Computed values

Q: What does HSE06 hybrid DFT give for the Ti_Ta× defect in Ta₂TiK₃O₉ in No. 164 (30-atom supercell, referenced to the pure elements) (remark: doubtful: it includes the strain energy of another functional's geometry)?
A: The defect formation energy is 3.00 eV.

Q: What does HSE06 hybrid DFT give for the (110) facet of Al₂CuCo in No. 225 (t_film = 8.2 Å)?
A: The work function is 4.78 eV.

Task: estimate the r2SCAN meta-GGA result for the V_Ca× defect in Ir₃HfCa₂ in No. 194 (36-atom simulation cell).
Answer: density of states within about 0.4 eV of the Fermi level 0.568 states/eV per atom

Q: What does DFT-LDA give for the Pb_Si defect in stannite HgCu₂SiTe₄ (substitution level 1/4) (remark: doubtful: it includes the strain energy of another functional's geometry)?
A: The substitution energy is 0.38 eV.

Q: What does GGA-PBEsol give for Mg2Cd3S3Se2 in R3m?
A: The bulk modulus is 55 GPa.

Task: estimate the r2SCAN meta-GGA result for the Sc_In× defect (site 3 of 4) in In₇ScN₈ in No. 12 (32-atom supercell, referenced to the pure elements).
Answer: defect formation energy -4.22 eV

Task: estimate the r2SCAN meta-GGA result for the Zr_Ge× defect in ZrGe₂Si₃N₈ in No. 44 (28-atom simulation cell).
Answer: calculated widest gap near the Fermi level 2.345 eV and calculated gap between filled and empty levels 2.345 eV

Q: What does r2SCAN50 give for In2GaPAs2 in P3m1?
A: The calculated widest gap near the Fermi level is 2.851 eV and the calculated gap between filled and empty levels is 2.851 eV.

Q: What does HSE06+D3(BJ) give for the V_H× defect in HSbS₂ in No. 2 (32-atom simulation cell)?
A: The calculated widest gap near the Fermi level is 0.967 eV, the calculated gap between filled and empty levels is 0.703 eV, the net spin moment of the cell is 1 μB and the largest spin moment on one atom is 0.201 μB.

Q: What does r2SCAN meta-GGA give for the (100) surface of Rh4Ni5 in I4/mmm (11.6 Å film)?
A: The density of states within about 0.2 eV of the Fermi level is 1.054 states/eV per atom, the spin polarisation near the Fermi level is -45.06 % and the largest spin moment on one atom is 1.204 μB.

Task: estimate the GGA-PBEsol result for the (0001) surface of Ta2MoCo9 in P-3m1 (12.4 Å film).
Answer: density of states within about 0.2 eV of the Fermi level 1.265 states/eV per atom

Q: What does GGA-PBEsol give for the Li_Nb defect in AuNb₃ in No. 223 (substitution level 1/24)?
A: The density of states within about 0.4 eV of the Fermi level is 1.046 states/eV per atom.

Task: estimate the PET-MAD-S 1.6 (machine-learned potential) result for GaIn₅AsPSb₄ in No. 8.
Answer: longitudinal speed of sound in a polycrystal 3.805 km/s, transverse speed of sound in a polycrystal 2.072 km/s and elastic Debye temperature 218.8 K

Q: What does TM give for the V_S× defect (site 2 of 3) in Hf₄S₃Se₄Te in No. 6 (24-atom supercell, referenced to the pure elements) (remark: doubtful: it includes the strain energy of another functional's geometry)?
A: The defect formation energy is 4.40 eV.

Q: What does r2SCAN meta-GGA give for a neutral Ti vacancy (12-fold site) in Ti5Te4 in I4/m (27-atom cell)?
A: The mean outward shift of the defect site's first shell of neighbours is -0.046 Å and the largest shift of a host atom is 0.125 Å.

Q: What does HSE06 hybrid DFT give for the (110) surface of ScTiPd2 in P4/mmm (8.9 Å film)?
A: The density of states within about 0.2 eV of the Fermi level is 0.504 states/eV per atom.

Task: estimate the r2SCAN meta-GGA result for the Al_Ga defect in Ga₂IrTi₅ in No. 139 (with 25% aluminum).
Answer: lattice constant a 4.539 Å, lattice constant c 12.07 Å, mean distance from the doped site to its 14 nearest neighbours 2.920 Å and change in volume per atom 0.451 %

Q: What does HSE06 hybrid DFT give for the (100) facet of PtIrTiMg in No. 119 (t_film = 6.2 Å)?
A: The work function is 4.42 eV.

Task: estimate the PET-MAD-S 1.6 (machine-learned potential) result for PbCdSn2SeS3 in Cm.
Answer: energy of formation -0.56 eV per atom

Q: What does r2SCAN meta-GGA give for the (001) facet of Rh₆IrFe₂ in No. 12 (t_film = 12.9 Å) (remark: doubtful)?
A: The work function is 4.97 eV.

Q: What does SevenNet-0 (machine-learned potential) give for PbGeTeO6 in P312?
A: The volume is 14.3 Å³ per atom.

Task: estimate the GGA-PBEsol result for AlZnMn₂ in No. 123.
Answer: net moment 1.27 μB per atom

Task: estimate the r2SCAN meta-GGA result for the (010) facet of Ba₃Ge₄ in No. 71 (t_film = 5.0 Å).
Answer: surface energy 0.76 J/m²

Task: estimate the HSE06 hybrid DFT result for orthorhombic MnTmO₃.
Answer: net moment 1.20 μB per atom

Task: estimate the HSEsol result for the (110) facet of MoTi₅ in No. 2 (t_film = 5.3 Å).
Answer: density of states within about 0.2 eV of the Fermi level 0.806 states/eV per atom

Task: estimate the TM result for Ni₅Ir₃Si₈ in No. 8.
Answer: density of states within about 0.4 eV of the Fermi level 0.233 states/eV per atom

Q: What does optB88-vdW give for the Co_Pt defect (4-fold site) in ZnPt₃Sr₂Ge₄ in No. 115 (with 16.7% cobalt)?
A: The density of states within about 0.4 eV of the Fermi level is 0.519 states/eV per atom.

Q: What does r2SCAN meta-GGA give for the (10-10) surface of YPt2Sn in P63/mmc (11.7 Å film)?
A: The mean distance to the nearest neighbour is 2.726 Å, the distance between the film's outermost nuclei is 10.08 Å and the shortest distance between two atoms is 2.638 Å.

Q: What does r2SCAN meta-GGA give for CoCaS₂O₈ in No. 12?
A: The largest spin moment on one atom is 2.655 μB.

Q: What does r2SCAN meta-GGA give for Pt₃Ba₈S in No. 166?
A: The density of states within about 0.4 eV of the Fermi level is 0.715 states/eV per atom.

Task: estimate the GGA-PBEsol result for Zr5TiGa2C2 in Amm2.
Answer: density of states within about 0.4 eV of the Fermi level 0.714 states/eV per atom, highest zone-centre vibration of the computed cell 582.6 cm⁻¹ and energy of mixing from Ti3GaC and Zr3GaC in the Cmcm structure 21.83 meV/atom

Q: What does GGA-PBEsol give for Hf₈C₅N₃ in No. 166?
A: The density of states within about 0.4 eV of the Fermi level is 0.205 states/eV per atom.